monoclinic Ge2N2O in Cm, neutral vacancy on the O sublattice, 30-atom cell, μ_i = μ_i(pure element) | DFT-PBEsol (remark: doubtful: it includes the strain energy of another functional's geometry) | defect formation energy 3.2 eV
rock-salt PbSe in Fm-3m, neutral Li interstitial, 32-atom cell, from the pure elements | MS2 (remark: doubtful: it includes the strain energy of another functional's geometry) | defect formation energy -0.4 eV
Pt8Ge3Si5 in Cm, neutral Pt-on-Ge antisite (site 2 of 3), 32-atom cell, from the pure elements | DFT (r2SCAN) | defect formation energy 0.5 eV
monoclinic Pb3ZrTi2O9 in Cm, neutral antisite Pb on the Ti sublattice (5-fold site), 30-atom cell, μ_i = μ_i(pure element) | DFT-PBEsol | defect formation energy 7.6 eV
tetragonal SnGeSi14 in P-42m, neutral vacancy on the Si sublattice (site 5 of 5), 32-atom cell, μ_i = μ_i(pure element) | MACE-MPA-0 (machine-learned potential) | defect formation energy 2.2 eV
orthorhombic In3Al2P5 in Imm2, neutral vacancy on the P sublattice (site 1 of 3), 30-atom cell, μ_i = μ_i(pure element) | DFT-PBEsol | defect formation energy 2.9 eV
orthorhombic TiMo2ReS8 in Pmm2, neutral antisite S on the Mo sublattice (site 2 of 2), 24-atom cell, μ_i = μ_i(pure element) | optB88-vdW (remark: doubtful: it includes the strain energy of another functional's geometry) | defect formation energy 4.4 eV
rhombohedral HgZnSeTe in R3m, neutral antisite Te on the Se sublattice, 28-atom cell, μ_i = μ_i(pure element) | DFT-PBEsol | defect formation energy 0.3 eV
rhombohedral IrCo3Si4 in R3, neutral antisite Co on the Ir sublattice, 32-atom cell, μ_i = μ_i(pure element) | DFT-PBE | defect formation energy -0.1 eV
monoclinic Pt4GeSi in C2/m, neutral antisite Pt on the Ge sublattice, 24-atom cell, μ_i = μ_i(pure element) | DFT (r2SCAN) (remark: doubtful: it includes the strain energy of another functional's geometry) | defect formation energy 2.5 eV
hexagonal WMoTe4 in P-6m2, neutral vacancy on the Te sublattice (next to 3 W), 24-atom cell, μ_i = μ_i(pure element) | rev-vdW-DF2 | defect formation energy 2.8 eV
trigonal MgZn3O4 in P3m1, neutral Mg self-interstitial, 32-atom cell, μ_i = μ_i(pure element) | DFT (r2SCAN) (remark: doubtful: the cell, or its vacuum, may be too small for this result) | defect formation energy 1.9 eV
trigonal In2AlP3 in P3m1, neutral vacancy on the Al sublattice, 24-atom cell, μ_i = μ_i(pure element) | MACE-MPA-0 (machine-learned potential) | defect formation energy 3.6 eV
HfNiSi in I-4m2, neutral Ni interstitial, under -0.75% of biaxial strain in the (001) plane (on the ordered crystal's own axes), 24-atom cell, from the pure elements | PBE+rVV10L (remark: doubtful: it includes the strain energy of another functional's geometry) | defect formation energy 0.5 eV
hexagonal tantalum nitride in P-62m, neutral vacancy on the Ta sublattice (6-fold site), Ta-rich limit, 36-atom supercell | PET-OMat-S (machine-learned potential) | defect formation energy 3.0 eV
orthorhombic La2Cl3I3 in Amm2, neutral O interstitial, 24-atom cell, μ_i = μ_i(pure element) | DFT (LDA) | defect formation energy -0.8 eV